crystal, symmetry, functional, result
NaCrTe2, No. 166, PBE, density 5.149 g/cm³; mean distance to the nearest neighbour 2.890 Å; lattice constant a 4.077 Å; lattice constant c 22.19 Å; mean distance from the Te site to its 3 nearest neighbours 2.771 Å
WVS2Se2, P3m1, rev-vdW-DF2, theoretical band gap 0.00 eV